Calculated properties

## tetragonal CrMnPt₄Al₂ (space group No. 123)
r2SCAN meta-GGA results
remark: not the ground state
C13: 161.0 GPa
C33: 272.2 GPa
C44: 104.0 GPa
largest atomic spin magnetic moment: 4.083 μ_B
orbital moment of the most magnetic element: 0.038 μ_B
Poisson's ratio (Hill): 0.317

## CrIr2Ni9 (space group P4/mmm)
GGA-PBEsol results
C13: 201.9 GPa
C33: 346.1 GPa
C44: 155.9 GPa
largest atomic spin magnetic moment: 1.887 μ_B
Poisson's ratio (Hill): 0.301
speed of sound (longitudinal, polycrystalline): 5.826 km s⁻¹

## Mn2Ru3Pt2Ni3 (space group P4/mmm)
GGA-PBEsol results
C13: 158.3 GPa
C33: 322.8 GPa
C44: 158.5 GPa
largest atomic spin magnetic moment: 2.710 μ_B
Poisson's ratio (Hill): 0.246
speed of sound (longitudinal, polycrystalline): 5.165 km s⁻¹

## hexagonal Mn₂Co₃Si (space group No. 194), with the lattice vectors of Ti₂Co₃Si
GGA-PBEsol results
C13: 90.06 GPa
C33: 249.4 GPa
C44: 63.02 GPa
largest atomic spin magnetic moment: 3.324 μ_B
Poisson's ratio (Hill): 0.312
speed of sound (longitudinal, polycrystalline): 5.587 km s⁻¹

## hexagonal V₆NiBi₂ (space group No. 189), with the lattice vectors of Ti₆NiBi₂
r2SCAN meta-GGA results
remark: doubtful
C13: 41.59 GPa
C33: 77.86 GPa
C44: 40.42 GPa
largest atomic spin magnetic moment: 2.123 μ_B
Poisson's ratio (Hill): 0.294
speed of sound (longitudinal, polycrystalline): 3.516 km s⁻¹

## rhombohedral ZrTe₂ (space group No. 166)
rev-vdW-DF2 results
C13: 10.60 GPa
C33: 34.81 GPa
C44: 4.46 GPa
Poisson's ratio (Hill): 0.293

## NiAs-type PtSn (space group P63/mmc)
DFT-LDA results
C13: 108.1 GPa
C33: 321.7 GPa
C44: 72.38 GPa
Poisson's ratio (Hill): 0.364
speed of sound (longitudinal, polycrystalline): 4.140 km s⁻¹
polycrystalline transverse sound velocity: 1.911 km s⁻¹

## tetragonal Zr₂CoNiPb₂ (space group No. 115)
r2SCAN meta-GGA results
C13: 66.95 GPa
C33: 215.9 GPa
C44: 53.29 GPa
largest atomic spin magnetic moment: 1.217 μ_B
Poisson's ratio (Hill): 0.279
speed of sound (longitudinal, polycrystalline): 4.470 km s⁻¹

## rhombohedral W₄Mn₃ (space group No. 166)
GGA-PBEsol results
C13: 181.4 GPa
C33: 467.3 GPa
C44: 110.0 GPa
largest atomic spin magnetic moment: 1.898 μ_B
Poisson's ratio (Hill): 0.315
speed of sound (longitudinal, polycrystalline): 5.269 km s⁻¹

## tetragonal V₂CrTi (space group No. 123)
GGA-PBEsol results
C13: 140.0 GPa
C33: 270.6 GPa
C44: 20.45 GPa
Poisson's ratio (Hill): 0.407
speed of sound (longitudinal, polycrystalline): 6.075 km s⁻¹
polycrystalline transverse sound velocity: 2.411 km s⁻¹

## tetragonal TaCu₂ (space group No. 139)
GGA-PBEsol results
C13: 166.7 GPa
C33: 205.7 GPa
C44: 116.2 GPa
Poisson's ratio (Hill): 0.361
speed of sound (longitudinal, polycrystalline): 4.526 km s⁻¹
polycrystalline transverse sound velocity: 2.110 km s⁻¹

## tetragonal V₂Al (space group No. 139)
r2SCAN meta-GGA results
C13: 102.6 GPa
C33: 248.7 GPa
C44: 124.5 GPa
Poisson's ratio (Hill): 0.246
speed of sound (longitudinal, polycrystalline): 7.566 km s⁻¹
polycrystalline transverse sound velocity: 4.389 km s⁻¹

## Rb2SrF2I2 (space group I4/mmm), on the lattice of Rb2CaF2I2
GGA-PBEsol results
C13: 8.60 GPa
C33: 42.76 GPa
C44: 8.56 GPa
Poisson's ratio (Hill): 0.272
speed of sound (longitudinal, polycrystalline): 3.372 km s⁻¹
polycrystalline transverse sound velocity: 1.887 km s⁻¹

## rhombohedral Mg₃Al₂S₆ (space group No. 146)
r2SCAN meta-GGA results
C13: 28.93 GPa
C33: 84.77 GPa
C44: 19.64 GPa
Poisson's ratio (Hill): 0.294
speed of sound (longitudinal, polycrystalline): 5.837 km s⁻¹
polycrystalline transverse sound velocity: 3.152 km s⁻¹

## XeF4 (space group I4/m), at 4 GPa
r²SCAN+D3(BJ) results
C13: 24.08 GPa
C33: 61.46 GPa
C44: 14.44 GPa
Poisson's ratio (Hill): 0.295

## tetragonal Ti₂Mn₂Co₂GaAl (space group No. 115)
DFT-LDA results
C13: 154.3 GPa
C33: 335.3 GPa
C44: 119.6 GPa
largest atomic spin magnetic moment: 0.794 μ_B
magnetocrystalline anisotropy K per atom (K > 0 for an easy axis): 0.000 meV atom⁻¹
magneto-crystalline anisotropy energy (MAE) per volume (positive values favour an easy axis): 0.001 MJ/m³

## trigonal Zr₃Pt₂NiSi₃ (space group No. 156), with the lattice vectors of Ti₃Pt₂NiSi₃
GGA-PBEsol results
C13: 206.3 GPa
C33: 399.9 GPa
C44: 89.88 GPa
Poisson's ratio (Hill): 0.351
speed of sound (longitudinal, polycrystalline): 6.400 km s⁻¹
polycrystalline transverse sound velocity: 3.064 km s⁻¹

## rhombohedral Hf₂TaMn₃ (space group No. 166)
r2SCAN meta-GGA results
C13: 67.10 GPa
C33: 255.6 GPa
C44: 51.12 GPa
largest atomic spin magnetic moment: 2.339 μ_B
Poisson's ratio (Hill): 0.259
speed of sound (longitudinal, polycrystalline): 4.324 km s⁻¹

## tetragonal TaPd₂Ni (space group No. 139)
GGA-PBEsol results
C13: 180.9 GPa
C33: 366.0 GPa
C44: 123.6 GPa
Poisson's ratio (Hill): 0.312
speed of sound (longitudinal, polycrystalline): 5.319 km s⁻¹
polycrystalline transverse sound velocity: 2.778 km s⁻¹

## tetragonal MoNi₂Ga (space group No. 123)
r2SCAN meta-GGA results
C13: 182.2 GPa
C33: 262.0 GPa
C44: 137.5 GPa
Poisson's ratio (Hill): 0.317
speed of sound (longitudinal, polycrystalline): 5.939 km s⁻¹
polycrystalline transverse sound velocity: 3.076 km s⁻¹

## RaMgSbH (space group P3m1)
GGA-PBEsol results
C13: 20.53 GPa
C33: 37.50 GPa
C44: 28.81 GPa
Poisson's ratio (Hill): 0.221
speed of sound (longitudinal, polycrystalline): 3.379 km s⁻¹
polycrystalline transverse sound velocity: 2.022 km s⁻¹

## hexagonal TiSiC₂ (space group No. 186)
GGA-PBEsol results
C13: 128.5 GPa
C33: 248.1 GPa
C44: 53.56 GPa
Poisson's ratio (Hill): 0.320
speed of sound (longitudinal, polycrystalline): 8.956 km s⁻¹
polycrystalline transverse sound velocity: 4.605 km s⁻¹

## tetragonal Mn₈Ru₃Pd (space group No. 123)
GGA-PBEsol results
remark: doubtful
C13: 150.7 GPa
C33: 256.8 GPa
C44: 136.5 GPa
largest atomic spin magnetic moment: 3.243 μ_B
Poisson's ratio (Hill): 0.320

## tetragonal Fe₄CoPd₂Ni (space group No. 139)
DFT-LDA results
C13: 174.3 GPa
C33: 313.3 GPa
C44: 136.5 GPa
largest atomic spin magnetic moment: 2.605 μ_B
magnetocrystalline anisotropy K per atom (K > 0 for an easy axis): 0.016 meV atom⁻¹
magneto-crystalline anisotropy energy (MAE) per volume (positive values favour an easy axis): 0.222 MJ/m³